According to DFT (r2SCAN), Ca6MgAu2 [Immm, orthorhombic] has a dNN(Mg–Au) of 2.98 angstrom, a dNN(Ca–Au) of 2.99 angstrom and a dNN(Ca–Mg) of 3.44 angstrom. According to r2SCAN+rVV10, Cu4HfTe4 [I-42m] has an energy separation between the two highest valence bands of 0.00 eV. At the DFT (r2SCAN) level, V2MoRh [Cmcm, orthorhombic] shows an avg. spin mag. moment per V (own + induced) of 0.48 μB. According to DFT (r2SCAN), Mg6Zn5Al [Cmmm] has an absorptive part of the interband relative permittivity at 3 eV of 7.5 and an absorptive part of the interband relative permittivity at 5 eV of 1.2. According to DFT (r2SCAN), the 119Sn Mössbauer effect in Zr6InSn [P-6m2, hexagonal] has an isomer shift (IS) at the Sn site relative to CaSnO3 or SnO2 of 1.51 mm/s, a tin quadrupole splitting Δ of -0.06 mm/s, an electric field gradient Vzz at Sn of 0.67 ×10²¹ V/m² and a Sn-site field-gradient asymmetry parameter of 0.00. At the r2SCAN with spin–orbit coupling level, Li5ReN4 [Pmmn, orthorhombic] shows a SOC-induced valence-band spin splitting of 0.00 meV, a VB spin-splitting coefficient α of 0.00 eV Å, a conduction band spin-splitting energy of 0.00 meV and a linear spin-splitting coefficient of the conduction band of 0.00 eV Å. According to r2SCAN+rVV10, CrPo2 [Pnnm] has a product of resistivity and electron mean free path along the least favourable axis of 33.4 ×10⁻¹⁶ Ω m². At the r2SCAN+rVV10 level, Rb8O3Br2 [P63mc, hexagonal] shows a number of 4p electrons per rubidium atom in filled states of 6.0, a normalized first moment of the occupied Rb 4p projected density of states about the VBM of -11.16 eV, a number of 2p electrons per oxygen atom in filled states of 5.4, a normalized first moment of the occupied O 2p projected density of states about the VBM of -0.24 eV, a number of 4p electrons per bromine atom in filled states of 5.8 and a normalized first moment of the occupied Br 4p projected density of states about the VBM of -3.42 eV. According to hybrid DFT (HSE06), K3Tl(SeO4)2 [P-3m1, trigonal] has a calculated band-gap energy of 4.80 eV. According to DFT (r2SCAN), AuGa5 [C2/m, monoclinic] has an energy width ΔE of the hyperbolic window of 0.00 eV and a ⟨ε2^inter⟩ (800–2500 nm) of 89. At the DFT (r2SCAN) level, Ag2Cu2O3 [I41/amd, tetragonal] shows a formation energy per atom of -0.51 eV atom⁻¹. At the r2SCAN with spin–orbit coupling level, La4N2Se3 [C2/c] shows a SOC-induced valence-band spin splitting of 0.00 meV, a VB spin-splitting coefficient α of 0.00 eV Å, a conduction band spin-splitting energy of 0.00 meV and a linear spin-splitting coefficient of the conduction band of 0.00 eV Å. According to DFT (r2SCAN), Sc2RuGe [P4/mmm, tetragonal] has an unscreened free-carrier plasma energy ħω_p of 4.75 eV, a smallest principal value of unscreened ħω_p of 3.94 eV, an energy of the lowest plasmon mode of 14.50 eV, a LSPR quality factor −ε′/ε″ (λ = 633 nm) of 0.12, an absorptance averaged over the solar spectrum in the opaque limit of 41 % and a luminous transmittance T_lum for a 10 nm thin film of 24 %. At the DFT (r2SCAN) level, V3RhIr2 [P4/mmm] shows a ⟨ε2^inter⟩ (800–2500 nm) of 30. At the r2SCAN+U shifted to the HSE06 gap level, Rb2NiPt2O6 [C2/m] shows a lowest photon energy with direct absorption coefficient α_dir ≥ 1 μm⁻¹ of 3.60 eV, a calculated onset–gap separation (E_onset − E_gap) of 0.08 eV, a lowest photon energy with direct absorption coefficient α_dir ≥ 10 μm⁻¹ of 4.03 eV, an α at 589 nm (direct transitions only) of 0.00 per μm and a limiting efficiency of a 0.5-micrometre-thick solar cell based on the direct absorption spectrum of 0.8 %. At the r2SCAN shifted to the HSE06 gap level, NaSbSeS [R3m] shows an ordinary index no at 589 nm (E ⊥ c) of 4.36 and a refractive index nc at 589 nm of 3.38. At the r2SCAN+rVV10 level, C11H9Cl2N3O4 [P-1, triclinic] shows a calculated direct gap Eg^dir of 1.31 eV. According to r2SCAN+rVV10 shifted to the HSE06 gap, Cs4InBr5 [I4] has a zero-frequency electronic refractive index of 1.76, an optical dielectric constant of 3.09, an index of refraction at 589 nm of 1.81, an optical anisotropy Δn in the long-wavelength limit of 0.011, an optical anisotropy Δn (589 nm) of 0.018 and an Abbe value of 19. According to hybrid DFT (HSE06), SrTa2F11 [Ibam, orthorhombic] has a calculated Eg (one spin channel) of 8.07 eV. At the DFT (r2SCAN) level, Y2Pt4In3Si [P-4m2, tetragonal] shows a L* of 76, a CIELAB a* of 3, a CIE 1976 b* coordinate of 6 and a C* value in CIELAB color space of 7. According to DFT (r2SCAN), I2O5 [P21/c, monoclinic] has an elastic tensor component C46 of 5.6 GPa. At the r2SCAN+U level, Fe2PaTiO6 [P1, triclinic] shows a magnitude of the spin contribution to the iron magnetic moment in the presence of SOC of 3.37 μB, a magnitude of the spin contribution to the titanium magnetic moment in the presence of SOC of 0.66 μB and a total spin moment M_spin with spin–orbit coupling (SOC) of 1.00 μB per formula unit. According to DFT (r2SCAN), MnZn15 [P-6m2] has a magnetic polarization J of 0.18 T and a spin polarization at the Fermi level of -23 %. At the r2SCAN with spin–orbit coupling level, Ca5SnBr12 [C2/m] shows a SOC-induced valence-band spin splitting of 0.00 meV, a VB spin-splitting coefficient α of 0.00 eV Å, a conduction band spin-splitting energy of 0.00 meV and a linear spin-splitting coefficient of the conduction band of 0.00 eV Å.